r²SCAN gives LaAu2O4 (space group C2/c) a hole mass 7° off the ab-plane normal of 5.8 m_e, a hole effective mass along the b axis of 6.7 m_e and an effective hole mass along a direction 7° from the a axis of 40 m_e.
r2SCAN+rVV10 predicts that Tl2HgSiSe4 (space group I-42m) has a Pugh's ductility index (B/G) of 2.51, a longitudinal sound velocity of 2.61 km/s, a shear sound velocity of 1.33 km/s, an average sound velocity of 1.49 km/s, a Θ_D of 149 K and a minimum phonon thermal conductivity of 0.33 W m-1 K-1.
r2SCAN+rVV10 predicts that Ba2GdInSe5 (space group Cmc2_1) has a magnitude of C_Q(In) of 184 MHz and a highest-frequency In NQR line of 28.7 MHz.
r²SCAN predicts that ordered AgGa2.5Al2.5 (space group C2/m) has a CIE 1976 lightness of 93, a CIE 1976 a* coordinate of 0.00, a b* of 0.00 and a metric chroma C*_ab of 0.00.